We ran PBE on lanthanum yttrium aluminum oxide (La2YAl3O9) in Cmmm and found that its conduction-band effective mass is 0.55 m_0.

We ran vdW-DF-cx on HfZrO4 in P-4m2 and found that its mean atomic volume is 11.1 A^3/atom.

We ran PBE+D3(BJ) on Bi2SeTe2 in Cm and found that its mean atomic volume is 30.8 A^3/atom.

We ran r²SCAN on GaInNAs in Cm and found that its mean atomic volume is 19.0 A^3/atom.

We ran LDA on InGaO3 in R32 and found that its computed minimum direct energy gap is 1.497 eV. In the lab, InGaO3 (β-Ga2O3 type, C2/m) shows a band gap of 3.3 eV (approximate).

We ran HSE03 on lanthanum gold titanium oxide (LaAuTi2O6) in P4/mmm (in the LaAgTi2O6 lattice) and found that its computed band gap E_g is 2.29 eV.

When AlB5P6 in Amm2 is calculated with PBE+D2 (remark: doubtful: it includes the strain energy of another functional's geometry), the enthalpy of formation is 0.16 eV/atom.

When Cr4TaCN4 in P3m1 is calculated with MACE-MPA-0 (machine-learned potential), the lowest optical phonon frequency at Γ (imaginary shown as negative) is 75.36 cm-1.

We ran RPBE on PtPdSi2 in Pmc21 (-2% biaxial strain in the (001) plane) (remark: doubtful: the k-mesh, or the interpolation on it, may be too coarse) and found that its DOS within ~0.2 eV of E_F is 0.256 states/eV per atom.

When HfZrN2 in P4/mmm (-1% biaxial strain in the (001) plane) is calculated with PET-MAD-S 1.6 (machine-learned potential), the mean atomic volume is 11.7 A^3/atom.

We ran PBE on MgSiO3 in Cm and found that its enthalpy of formation is -2.49 eV/atom. In experiments on MgSiO3 (enstatite, Pbca), the formation enthalpy is -1545.6 kJ/mol (298 K, assessed for consistency with phase equilibria).

When cadmium mercury zinc sulfide (Cd2HgZn3S6) in P3m1 is calculated with PBE+D3(BJ) (remark: doubtful: it includes the strain energy of another functional's geometry), the enthalpy of formation is -0.70 eV/atom.

We ran r²SCAN on Ga3P2As in P3m1 and found that its cell parameter a is 3.905 Å, its unit-cell edge length c is 9.568 Å, its D_calc is 4.548 g/cm3 and its mean nearest-neighbour distance is 2.373 Å.

We ran PET-OMat-S (machine-learned potential) on Ni2Cu3Al3 in C2/m and found that its mean atomic volume is 12.6 A^3/atom.

We ran GFN1-xTB (tight binding) on Si7Ge in P-43m and found that its B_0 is 82 GPa.

When BaYNiF7 in C2/c is calculated with PBE+U, the net spin moment is 0.20 μB/atom.